Calculations on an O atom (bonded to 2 Ga and 1 Zn; 3.98 Å from the defect) at an O vacancy (charge 0; the missing O was bonded to 1 In, 1 Ga and 2 Zn; nearest metals Ga at 1.5 Å, In at 1.9 Å, Zn at 2.4 Å, Zn at 2.5 Å and Zn at 3.6 Å) in amorphous InGaZnO4 of low density (5.24 g/cm³) with LAK on r2SCAN geometries (remark: such values missed their lab check; a learned potential made the glass) yield a C_Q (e²qQ/h) of ¹⁷O of 4.26 MHz.